DFT results

Calculations on Au migration by the vacancy mechanism in TiSi2 (space group Fddd) (on Si's site, paired with a vacancy of Si, axes a < b < c) with DFT-r2SCAN (remark: not checked against measurements; activation energies built on it missed their lab check) yield a migration barrier within the (001) plane of 1.29 eV, an Em (3D), upper bound of 1.36 eV and a maximum saddle-point energy of the dopant-moving jumps, with the lowest dopant–vacancy pair as zero of 1.08 eV. With RPBE on r²SCAN geometries, we obtain for Mo diffusion via vacancies in ditungsten carbide (space group P-31m) (occupying the W lattice site, associated with a missing W atom) (remark: not checked against measurements; activation energies built on it missed their lab check) an Em along [001] of 2.79 eV, an Em (3D), upper bound of 3.04 eV and a maximum saddle-point energy of the dopant-moving jumps, with the lowest dopant–vacancy pair as zero of 2.53 eV. Calculations on Y_Si–V_Si defect complex in yttrium monosilicide (space group Cmcm) with RPBE (remark: the same calculation in r2SCAN missed its lab check on diffusion in compounds) yield an a-axis diffusion barrier of 3.25 eV, a sum of defect formation energy and migration barrier along a, stoichiometric crystal at 300 °C of 8.16 eV, an activation energy for migration along [001] of 2.28 eV, a c-axis diffusion activation energy Q, E_f + Em, stoichiometric composition at 300 °C of 7.19 eV and a c-direction migration barrier Em (reference: lowest metastable intermediate on the path) of 0.98 eV. With optB86b-vdW on r²SCAN geometries, we obtain for Al diffusion via vacancies in molybdenum disilicide (space group I4/mmm) (occupying the Si lattice site, associated with a missing Si atom) (remark: not checked against measurements; activation energies built on it missed their lab check) a migration barrier within the (001) plane of 0.51 eV, an Em (3D), upper bound of 1.63 eV and a maximum saddle-point energy of the dopant-moving jumps, with the lowest dopant–vacancy pair as zero of 0.44 eV. Calculations on Cr migration by the vacancy mechanism in hcp Ru (space group P63/mmc) (path: the lowest for long-range travel, on Ru's site, paired with a vacancy of Ru) with DFT-PBEsol yield an E_mig of 2.06 eV. With DFT-r2SCAN, we obtain for diffusion of the interstitial H along the (211) twin boundary in C11b WSi2 (remark: not checked against measurements) an activation energy for migration along [1-20] of 0.40 eV, an activation energy for migration along [21-5] of 0.40 eV, a lowest activation energy for migration along the boundary minus that in the bulk of 0.10 eV and a migration barrier in the easiest direction minus the bulk's, plus the segregation energy of -0.71 eV. With RPBE on r²SCAN geometries, we obtain for Pt diffusion via vacancies in zirconium nitride (space group Fm-3m) (occupying the N lattice site, associated with a missing N atom) (remark: not checked against measurements; activation energies built on it missed their lab check) a barrier to long-range 3D migration of 3.15 eV and a maximum saddle-point energy of the dopant-moving jumps, with the lowest dopant–vacancy pair as zero of 2.76 eV. Calculations on Rh on Si's site paired with one Si vacancy in Rh2Si (space group Pnma) with DFT-r2SCAN (remark: this method missed its lab check on diffusion in compounds; a lower path may exist) yield an a-axis diffusion barrier of 2.58 eV, a sum of defect formation energy and migration barrier along a, stoichiometric crystal at 300 °C of 5.33 eV, an a-direction migration barrier Em (reference: lowest metastable intermediate on the path) of 2.50 eV, a b-axis migration barrier of 2.48 eV, an activation energy for diffusion along b (formation + migration), stoichiometric crystal at 300 °C of 5.23 eV and an activation energy for migration along [001] of 2.86 eV.